Crystal	Symmetry	System	Theory	Remark	Result
Al2O3	P63/mmc	neutral aluminum vacancy (5-fold site), 40-site supercell	r²SCAN	-	mean outward relaxation of the nearest neighbours around the defect 0.041 angstrom; greatest distance moved by any host atom 0.146 angstrom
Fe11Si5	Pm-3m	Ni substituting for Fe (next to 3 Fe and 5 Si), 1 in 22	mBEEF	doubtful: it includes the strain energy of another functional's geometry	energy of substitution -0.57 eV
Mo2STe3	C2/m	free-standing 2D crystal, 4 ML	r2SCAN+rVV10	-	cleavage energy 0.40 J m-2
VFePt2	Pmmn	-	r²SCAN	doubtful	net magnetic moment μ 0.42 μB/atom
Na4AgCl5(11-20) slab	R-3m	slab thickness = 4.0 Å	HSE06	-	computed minimum direct band gap 4.401 eV
PdPtGe	I-4m2	-	PBEsol	-	incompressibility 182 GPa
ZrTi2Pt9	P4/mmm	hafnium at the titanium position, 1/4 substitution	PBEsol	doubtful: the average over energy may be far from the value at the Fermi level itself, and can even change the other way	DOS near E_F (about ±0.4 eV) 0.485 states/eV per atom
CaCu5-type YCo5	-	-	PBEsol	-	ΔE_f -0.09 eV atom⁻¹
WNi8(0 0 1) slab	I4/mmm	slab thickness = 5.3 Å	r²SCAN	-	average nearest-neighbor distance ⟨d_NN⟩ 2.447 angstrom; geometric slab thickness excluding atomic radii 3.483 angstrom; min. internuclear distance 2.432 angstrom
ScAu5(0 1 0) slab	C2/m	slab thickness = 8.1 Å	PET-MAD-S 1.6 (machine-learned potential)	-	γ_surf 1.29 J m-2
TaWSi	-	(010) thin film, ~9 Å thick ({100} of the parent tetragonal lattice), outermost Ta replaced by Zr	r²SCAN	-	WF 3.36 eV
FeB(0 0 1) slab	Pnma	slab thickness = 4.0 Å	PBEsol	-	γ_surf 3.23 J m-2
Ti5NbC3N3	P3m1	neutral N vacancy (site 2 of 3), 48-atom cell, from the pure elements	r2SCAN+D3(BJ)	doubtful	ΔE_f 2.29 eV
Ni2CuIn2(11-20) slab	P3m1	slab thickness = 4.2 Å	r²SCAN	-	DOS near E_F (about ±0.2 eV) 0.650 states/eV per atom
Cu4Cd2TiSnSe4Te4	Amm2	-	r²SCAN	-	ΔE_mix vs. Fmm2 Cu2CdSnSe2Te2 and Fmm2 Cu2CdTiSe2Te2 1.888 meV/atom
Mo2CoB2	Immm	-	r2SCAN+rVV10	-	volume per atom 10.1 Å³ per atom
Ba2YB2O6Cl	P21/m	neutral O vacancy (site 3 of 4), 48-atom cell	evGW@r2SCAN	doubtful	computed widest band gap in the vicinity of the Fermi level 4.412 eV
Si(1 1 0) slab	Ia-3	hydrogen-terminated film, 9.3 Å thick	LDA	-	CBM depth below vacuum 4.21 eV
PbMn2I6	C2/m	neutral lead-on-iodine antisite defect (next to 1 Mn and 2 Pb), 36-atom cell, chemical potentials of the pure elements	rVV10	-	ΔE_f 2.97 eV
ZrSnS2Se2	P-3m1	antimony at the tin position, 1/4 substitution	r2SCAN+D3(BJ)	-	cell parameter a 3.737 angstrom; lattice parameter c 12.05 angstrom; ⟨d⟩ from the doped site to its 6 NNs 2.647 angstrom; volume change per atom 0.620 %
KGeF3	-	(100) film, about 14 Å thick (on the ordered crystal's own axes), with Cs for the outermost K	HSE06	-	computed minimum direct band gap 4.493 eV
RuAl2	I4/mmm	-	r²SCAN	-	volume per atom 13.7 Å³ per atom
MgLa2CoC	P4/mmm	Si substituting for C, 1 in 6	LDA	-	energy of substitution 0.09 eV
PuOs2Si2	I4/mmm	-	r²SCAN	doubtful: it includes the strain energy of another functional's geometry	ΔE_f -0.70 eV atom⁻¹